Computed values

We ran r²SCAN+rVV10 on La$_{6}$As$_{5}$P [No. 12] and found that its incompressibility is 73 GPa.
We ran r2SCAN meta-GGA on Ca2CrPt7P3 [I-4m2] and found that its incompressibility is 165 GPa.
We ran r2SCAN meta-GGA on W$_{2}$CoPt [No. 139] and found that its incompressibility is 283 GPa.
When ordered V$_{3}$Sn$_{0.5}$Si$_{0.5}$ [No. 200] is calculated with r2SCAN meta-GGA, the incompressibility is 186 GPa.
When CaYPt$_{2}$Ga$_{4}$ [No. 38] is calculated with r2SCAN meta-GGA, the incompressibility is 97 GPa.
When Mg$_{5}$CuGa$_{2}$ [No. 194] is calculated with r2SCAN meta-GGA, the incompressibility is 56 GPa.
We ran r2SCAN meta-GGA on Na$_{2}$Cd(PO$_{4}$)F [No. 62] and found that its incompressibility is 76 GPa.
When V$_{2}$MnGe [No. 40] is calculated with r2SCAN meta-GGA, the incompressibility is 138 GPa.
We ran r²SCAN+U on Ca$_{2}$MnVO$_{7}$ [No. 8] and found that its incompressibility is 79 GPa.
We ran r²SCAN+rVV10 on ZnGeF$_{4}$ [No. 2] and found that its incompressibility is 31 GPa.
When Ti2MnIr2ZnAl2 [P-4m2] is calculated with r2SCAN meta-GGA, the incompressibility is 203 GPa.
When Nb$_{2}$V$_{3}$Rh [No. 194] is calculated with r2SCAN meta-GGA, the incompressibility is 215 GPa.
We ran r2SCAN meta-GGA on TlBiP$_{2}$S$_{6}$ [No. 4] and found that its incompressibility is 18 GPa.
When CaRh$_{4}$O$_{8}$ [No. 166] is calculated with r2SCAN meta-GGA, the incompressibility is 94 GPa.
We ran r²SCAN+U on SnV(PO4)2 [P21/m] and found that its incompressibility is 55 GPa.
We ran r2SCAN meta-GGA on SmCoSb2 [P4/nmm] and found that its incompressibility is 76 GPa.